1. In2O3 [C2/m]: r2SCAN+D3(BJ)-ATM mean electronic relative permittivity 4.853, long-wavelength refractive index (mean over directions) 2.203 [observed: In2O3 (Ia-3): electronic permittivity 4.5, refractive index 1.95 (at 1250 nm)]
2. GaBP2 [P-4m2]: HSE06 calculated band gap 1.20 eV